DFT results

Crystal; System; Functional; Remark; Core-level C 1s binding-energy shift (relative to C bonded to 3 C and Ru in gaseous Ru(EtCp)(dmpd), 1.42, 1.43, 1.50 and 2.23 Å from its heavy neighbours) [eV]
α-cristobalite SiO2(101) with 4.9 Q³ silanols/nm²; "C atom (in C7H9Ru; bonded to 3 C and Ru) of the adsorbed product of the step O-H* + Ru(EtCp)(dmpd) → O-Ru(EtCp)* + Hdmpd (dmpd = 2,4-dimethylpentadienyl), adsorbate coverage of 0.61 per nm²"; HSE06 ΔSCF on r²SCAN+rVV10 geometries; "not checked against measurements; the product may have lower forms"; 0.52